Calculated properties

Crystal & Symmetry & Case & Functional & Remark & Surface energy [J/m2] \\
\hline
rhombohedral PtCoO2(11-20) slab & R-3m, rhombohedral & 8.4 Å thick & r²SCAN+rVV10 & doubtful: it includes the strain energy of another functional's geometry & 2.34 \\